Calculated properties

GGA-PBEsol gives AlZnAgSc (space group F-43m) an elastic constant C44 of 62.25 GPa, a Poisson's ratio (Voigt–Reuss–Hill average) of 0.334, a longitudinal acoustic velocity (polycrystalline average) of 4.957 km s⁻¹, a polycrystalline transverse sound velocity of 2.477 km s⁻¹ and a Debye temperature from elastic wave velocities of 324.4 K. MACE-MPA-0 (machine-learned potential) predicts that ZrVFe2Ir2Ga2 (space group P-4m2) has an elastic constant C44 of 87.41 GPa, a Poisson's ratio (Voigt–Reuss–Hill average) of 0.356, a longitudinal acoustic velocity (polycrystalline average) of 4.734 km s⁻¹, a polycrystalline transverse sound velocity of 2.241 km s⁻¹ and a Debye temperature from elastic wave velocities of 309.7 K. vdW-DF-cx gives PbCaTe₂ (space group P4/mmm) (at the lattice parameters of CaSnTe₂) (remark: doubtful: the differences between the cells may be largely numerical noise or rounding) an elastic constant C44 of 9.07 GPa. MACE-MPA-0 (machine-learned potential) predicts that Au₈Ti (space group I4/mmm) has an elastic constant C44 of 36.05 GPa, a Poisson's ratio (Voigt–Reuss–Hill average) of 0.417, a longitudinal acoustic velocity (polycrystalline average) of 3.100 km s⁻¹, a polycrystalline transverse sound velocity of 1.172 km s⁻¹ and a Debye temperature from elastic wave velocities of 151.5 K. PET-OMat-S (machine-learned potential) gives InB₃Al₄N₈ (space group R3m) an elastic constant C44 of 80.39 GPa, a Poisson's ratio (Voigt–Reuss–Hill average) of 0.386 and a Vickers hardness HV from an empirical formula of 7.734 GPa. PET-MAD-S 1.6 (machine-learned potential) gives AlPt₂Y (space group P6₃/mmc) an elastic constant C44 of 53.80 GPa, a Poisson's ratio (Voigt–Reuss–Hill average) of 0.300, a longitudinal acoustic velocity (polycrystalline average) of 4.127 km s⁻¹, a polycrystalline transverse sound velocity of 2.204 km s⁻¹ and a Debye temperature from elastic wave velocities of 275.7 K. SevenNet-l3i5 (machine-learned potential) gives Ni₄Co (space group I4/mmm) an elastic constant C44 of 132.8 GPa, a Poisson's ratio (Voigt–Reuss–Hill average) of 0.310, a longitudinal acoustic velocity (polycrystalline average) of 6.203 km s⁻¹, a polycrystalline transverse sound velocity of 3.257 km s⁻¹ and a Debye temperature from elastic wave velocities of 491.1 K. SevenNet-l3i5 (machine-learned potential) predicts that AcLi₃As₂ (space group P-3m1) has an elastic constant C44 of 22.98 GPa, a Poisson's ratio (Voigt–Reuss–Hill average) of 0.296, a longitudinal acoustic velocity (polycrystalline average) of 3.650 km s⁻¹, a polycrystalline transverse sound velocity of 1.963 km s⁻¹ and a Debye temperature from elastic wave velocities of 238.0 K. MACE-MPA-0 (machine-learned potential) gives Hg₂PdMg₄ (space group R-3m) an elastic constant C44 of 15.20 GPa, a Poisson's ratio (Voigt–Reuss–Hill average) of 0.319, a longitudinal acoustic velocity (polycrystalline average) of 3.266 km s⁻¹, a polycrystalline transverse sound velocity of 1.684 km s⁻¹ and a Debye temperature from elastic wave velocities of 203.6 K. MACE-MPA-0 (machine-learned potential) predicts that V₂TaZrO₆ (space group R3) has an elastic constant C44 of 66.05 GPa, a Poisson's ratio (Voigt–Reuss–Hill average) of 0.369, a longitudinal acoustic velocity (polycrystalline average) of 6.119 km s⁻¹, a polycrystalline transverse sound velocity of 2.785 km s⁻¹ and a Debye temperature from elastic wave velocities of 407.9 K. PET-OMAD-S (machine-learned potential) predicts that CdInSb (space group R3m) has an elastic constant C44 of 12.93 GPa, a Poisson's ratio (Voigt–Reuss–Hill average) of 0.411, a longitudinal acoustic velocity (polycrystalline average) of 2.731 km s⁻¹, a polycrystalline transverse sound velocity of 1.063 km s⁻¹ and a Debye temperature from elastic wave velocities of 119.5 K. SevenNet-0 (machine-learned potential) gives Ti2CoVSi2 (space group R3m) an elastic constant C44 of 47.00 GPa, a Poisson's ratio (Voigt–Reuss–Hill average) of 0.364, a longitudinal acoustic velocity (polycrystalline average) of 6.459 km s⁻¹, a polycrystalline transverse sound velocity of 2.991 km s⁻¹ and a Debye temperature from elastic wave velocities of 414.2 K.